DFT results

Task: estimate the DFT-r2SCAN result for a Ga atom (neighbours O at 1.81, 1.83, 1.86 and 1.87 Å; nearest metal Ga at 3.02 Å; 2.45 Å from the defect) at interstitial H (charge +1; as a hydroxyl; nearest metals Ga at 2.4 Å, Ga at 2.5 Å, Ga at 2.6 Å, Ga at 3.0 Å and Ga at 3.4 Å) in non-crystalline In-Ga oxide of metal composition In:Ga = 1:5 (remark: not checked against measurements; a learned potential made the glass; without the cell's charged background, about 0.2 eV higher per unit of positive charge; with the core hole its sign may differ).
Answer: Ga 1s binding energy shift in the initial-state approximation, relative to the Ga mean in the pristine film 0.09 eV and initial-state Ga 1s core-level binding energy shift relative to the same atom in the defect-free structure 0.32 eV